Calculated properties

[r2SCAN+rVV10] GeInSr2 (space group No. 11): density = 4.70 g/cm³, energy above competing phases = 21 meV/atom, cohesive energy = 3.29 eV/atom, states at Fermi level = 0.49 per eV per atom
[DFT-r2SCAN] La2YO3 (space group P-3m1): density = 7.19 g/cm³, energy above competing phases = 66 meV/atom, cohesive energy = 6.49 eV/atom, states at Fermi level = 0.48 per eV per atom
[DFT-r2SCAN] C2Ta3 (space group No. 164): density = 14.75 g/cm³, energy above competing phases = 24 meV/atom, cohesive energy = 8.51 eV/atom, states at Fermi level = 0.27 per eV per atom
[r2SCAN+rVV10] chalcopyrite copper aluminum diselenide: density = 4.83 g/cm³, energy above competing phases = -35 meV/atom, cohesive energy = 4.06 eV/atom; vs measured: density 4.7 g/cm³ (chalcopyrite)
[r2SCAN+rVV10] InScSn (space group No. 63): density = 6.74 g/cm³, energy above competing phases = 12 meV/atom, cohesive energy = 3.95 eV/atom, states at Fermi level = 0.54 per eV per atom
[optB86b-vdW] As2NaSn2 (space group No. 166): density = 5.25 g/cm³, energy above competing phases = -25 meV/atom, states at Fermi level = 0.34 per eV per atom
[rev-vdW-DF2] CuKSe2 (space group No. 127), spin-restricted: density = 4.24 g/cm³
[DFT-r2SCAN] cubic dititanium carbide: density = 4.47 g/cm³, energy above competing phases = 5 meV/atom, cohesive energy = 6.41 eV/atom, states at Fermi level = 0.38 per eV per atom
[r2SCAN+U] Nd3Ni2O8Sr (space group No. 38): density = 7.13 g/cm³, energy above competing phases = -4 meV/atom
[DFT-r2SCAN] Cu2Se2SiTe2Zn (space group No. 1): density = 5.54 g/cm³, energy above competing phases = 34 meV/atom, cohesive energy = 3.29 eV/atom
[r2SCAN+U] InO9V3 (space group No. 15): density = 3.14 g/cm³, energy above competing phases = 3 meV/atom
[r2SCAN+U] Rh2O3(II)-type iron(III) oxide (space group No. 60): density = 5.38 g/cm³, energy above competing phases = 58 meV/atom; vs measured: Fe2O3 (hematite, R-3c): density 5.2 g/cm³ (298 K)
[r2SCAN+rVV10] Ge3Hf5 (space group No. 193): density = 12.27 g/cm³, energy above competing phases = 8 meV/atom, cohesive energy = 6.47 eV/atom, states at Fermi level = 0.36 per eV per atom
[DFT-r2SCAN] AlInTe3 (space group No. 9): density = 4.97 g/cm³, energy above competing phases = 3 meV/atom, cohesive energy = 3.07 eV/atom
[DFT-r2SCAN] hexagonal hafnium diboride: density = 11.21 g/cm³, energy above competing phases = -271 meV/atom, cohesive energy = 7.32 eV/atom, states at Fermi level = 0.09 per eV per atom; vs measured: density 11.2 g/cm³ (AlB2 type, X-ray density), cohesive energy 494 kcal/mol (derived from formation enthalpy at 298 K)
[DFT-r2SCAN] KLiO (space group Cmce): density = 2.36 g/cm³, energy above competing phases = 10 meV/atom, cohesive energy = 3.32 eV/atom